DFT results

With PBE+D3(BJ), we obtain for neutral H_i in rhombohedral arsenic (32-atom cell, from the pure elements) (remark: doubtful: it includes the strain energy of another functional's geometry) a formation energy E_f of 0.89 eV.
Calculations on the (100) surface of CdO (space group P42/mnm) (6.1 Å film) with DFT-PBEsol yield an electron affinity χ of 4.89 eV.
With PET-OMat-S (machine-learned potential), we obtain for Fe2P-type Pt2Ge an E_form of -0.35 eV per atom.
With DFT-PBE, we obtain for neutral H_i in monoclinic ordered Hf0.25Zr0.25Ti0.5O2 (space group Pm, No. 6) (24-atom cell) a net spin magnetic moment per cell of 1 μB and a highest spin magnetic moment among all atomic sites of 0.305 μB.